Calculated properties

With DFT (PBEsol), we obtain for monoclinic AlGa₃PBi₂Sb (Cm, no. 8) an energy of mixing from Ga4PBi2Sb and Al4PBi2Sb in the I-42m structure of 3.179 meV/atom.
Calculations on monoclinic Al₂Ga₂PBi₂Sb (C2, no. 5) with HSE06 hybrid DFT (remark: doubtful: it includes the strain energy of another functional's geometry) yield an energy of mixing from Ga4PBi2Sb and Al4PBi2Sb in the I-42m structure of 2.493 meV/atom.